Within r²SCAN, the (0 0 1) facet of Sc2ZrN (Immm, No. 71) is found to have a surface energy of 1.4 J/m2. Within r²SCAN, the (0 1 0) facet of silver indium molybdate (AgInMo2O8) (P2/c, No. 13) is found to have a surface energy of 0.4 J/m2. Within r²SCAN, the (2 0 1) facet of Hf5Zr3N2 (C2/m, No. 12) is found to have a surface energy of 1.9 J/m2. Within r²SCAN, the (2 0 -3) facet of Na2CuTaSe4 (C2/c, No. 15) (remark: perhaps lowered by a distortion) is found to have a surface energy of 0.1 J/m2. Within r²SCAN+rVV10, the (0 1 0) facet of Rb2Pb2Te3 (C2/c, No. 15) is found to have a surface energy of 0.3 J/m2. The (310) surface of In5Bi2Te (I4/mcm) was studied in r²SCAN+rVV10, where its surface energy equals 0.4 J/m2. The (0 1 -1) facet of Rb2PbO2 (P-1, No. 2) was studied in r²SCAN+rVV10, where its surface energy equals 0.2 J/m2. The (11-20) facet of Tl6SnBr8 (R-3, No. 148) was studied in r²SCAN+rVV10, where its surface energy equals 0.2 J/m2. Within r²SCAN, the (0 0 1) facet of BaNi2Cd (Pmma, No. 51) is found to have a surface energy of 0.3 J/m2. Within r²SCAN, the (21-30) facet of TaRhGa (P63/mmc, No. 194) is found to have a surface energy of 2.2 J/m2. Within r²SCAN+rVV10, the (151) surface of LaGeBi (Cmcm) is found to have a surface energy of 0.9 J/m2. The (1 0 1) facet of LaNi2SnSb (P4/nmm, No. 129) (no spin) was studied in r²SCAN, where its surface energy equals 1.1 J/m2. Within r²SCAN+U, the (0 1 0) facet of ZrVO4 (P2/c, No. 13) is found to have a surface energy of 0.9 J/m2. The (201) surface of Fe8Ni (C2/m) was studied in r²SCAN, where its surface energy equals 2.6 J/m2. Within GGA-PBEsol, the (110) surface of Ti3AuN (Pm-3m) is found to have a surface energy of 2.6 J/m2. The (0 1 1) facet of CaMg15Te8S8 (C2, No. 5) was studied in r²SCAN, where its surface energy equals 0.5 J/m2. Within r²SCAN+U+rVV10, the (0 1 0) facet of Ti2VO4 (Fdd2, No. 43) is found to have a surface energy of 1.6 J/m2. Within r²SCAN, the (20-21) facet of Mg14AlBi (P-6m2, No. 187) is found to have a surface energy of 0.7 J/m2. The (1 0 0) facet of Ca5LaGeSbN2 (Pmmm, No. 47) was studied in r²SCAN, where its surface energy equals 1.0 J/m2. Within r²SCAN, the (411) surface of Ta8Mn (I4/mmm) is found to have a surface energy of 2.7 J/m2. The (110) surface of B2 ZrPd (Pm-3m) was studied in LDA, where its surface energy equals 1.7 J/m2. The (1 1 0) facet of Cd3BeS4 (I-42m, No. 121) was studied in r²SCAN, where its surface energy equals 0.5 J/m2. The (0 1 0) facet of trizinc diantimonide (Zn3Sb2) (C2/m, No. 12) was studied in r²SCAN+rVV10, where its surface energy equals 0.5 J/m2. The (1 1 0) facet of CsLuHgTe3 (Cmcm, No. 63) was studied in r²SCAN+rVV10 (remark: perhaps lowered by a distortion), where its surface energy equals 0.4 J/m2. The (10-10) facet of RaIn2P2 (P63/mmc, No. 194) was studied in r²SCAN, where its surface energy equals 0.6 J/m2. Within r²SCAN+rVV10, the (0 1 0) facet of Sc3Te (Cmcm, No. 63) is found to have a surface energy of 1.1 J/m2. The (21-31) facet of ErCu3Se3 (P-31m, No. 162) was studied in r²SCAN, where its surface energy equals 0.5 J/m2. Within r²SCAN, the (1 0 0) facet of Ca2Fe2N3 (C2/m, No. 12) is found to have a surface energy of 0.9 J/m2. The (111) surface of Gd2Ni2O5 (P4/mmm) was studied in r²SCAN+U (remark: perhaps lowered by a distortion), where its surface energy equals 0.7 J/m2. The (1 0 5) facet of Ni2Pt3 (I4/mmm, No. 139) was studied in r²SCAN, where its surface energy equals 1.8 J/m2. The (0 1 0) facet of Y2Pt3In5 (Cmc21, No. 36) was studied in r²SCAN, where its surface energy equals 1.0 J/m2. The (2 0 -1) facet of Ni7Ga3 (C2/m, No. 12) was studied in r²SCAN, where its surface energy equals 2.0 J/m2.